Simulation summary

* an extra Mg atom in amorphous TaC, relaxed from the largest voids, mean over sites: r²SCAN (remark: a learned potential made the glass) Bader charge of Mg at the saddle point of the lowest-barrier hop 1.61 e, atoms-in-molecules (AIM) volume of Mg at the saddle of the easiest diffusion jump 5.6 Å^3, magnetic moment of Mg at the saddle point of the jump with the lowest migration barrier 0.0 μB, nearest-neighbour distance of Mg at the saddle point of the lowest-barrier hop 2.10 Å
* monoclinic HfO2 [P21/c], Cu_Hf center, net spin 1 μB at charge -2 and 0 μB at charge -3: r²SCAN (remark: the host also self-traps holes; such energies were too low in their lab check) vertical photoluminescence energy for hole capture at charge -3 2.45 eV, vertical photoionization energy for hole emission from charge state -2 4.44 eV
* N2–NiSi(010) adsorption system (nickel/silicon surface termination, Miller indices in the b < a < c setting): rev-vdW-DF2 (remark: this method missed its lab check on binding energies) harmonic Gibbs free energy of adsorption at 10 Pa and 200 °C 0.74 eV, harmonic Gibbs free energy of adsorption at 10 Pa and 300 °C 0.95 eV, harmonic Gibbs free energy of adsorption at 10 Pa and 400 °C 1.16 eV
* CHCHCHCCCHO(ads) → CHCCCHO(ads) + C2H2(ads) on Mo(110): rev-vdW-DF2 (remark: this method missed its lab check) activation barrier relative to the adsorbed reactant 0.42 eV
* LiAu3Sn4 [P63mc], r2SCAN structure: PBEsol + Boltzmann transport with a constant mean free path (remark: not checked against measurements) transverse orbital magnetoresistance ratio averaged over three axes for field times mean free path of 100 T nm 1.9 %, transverse orbital magnetoresistance ratio averaged over three axes for field times mean free path of 1000 T nm 44 %, orbital Δρ∥/ρ0 averaged over three axes at Bℓ = 100 T·nm 0.68 %, orbital Δρ∥/ρ0 averaged over three axes at Bℓ = 1000 T·nm 10 %
* ZnCl2(s) [Pna21], etch reaction ZnCl2(s) + 2 HNMe2(g) → Zn(NMe2)2(g) + 2 HCl(g): ωB97M-V//r²SCAN+rVV10 (remark: only r2SCAN+rVV10 has a lab check's verdict) overall energy of reaction per atom etched 4.18 eV
* gas-phase reaction LaCp3(NMe3) → LaCp3 + NMe3: ωB97M-V//PBE0-D3(BJ) (remark: not checked against measurements) bond dissociation energy at 298 K (as an enthalpy) 81.3 kJ mol⁻¹, ΔGr at 298 K and 1 bar 30 kJ mol⁻¹, ΔGr at 500 K and 1 bar -6 kJ mol⁻¹, ΔGr at 700 K and 1 bar -40 kJ mol⁻¹
* Si(100) 2×1 with both atoms of every dimer bearing one H, etch step (*Si)2(*SiH)SiH + H2O(g) + H2O(g) → (*Si)2(*SiH)Si(OH) + H2(g) + H2O(g) (H2O replacing H, with a second H2O as the proton's relay), 1.18 nm² cell: r²SCAN+rVV10 d_Si-O (new bond, product) 1.66 Å